DFT (PBEsol) predicts that Al3As2Sb (space group I-4m2) has a formation enthalpy of -0.30 eV atom⁻¹.
r2SCAN meta-GGA predicts that Ti2CuAg (space group P4/mmm) has an average DOS within approximately ±0.2 eV of the Fermi level of 1.286 states/eV per atom.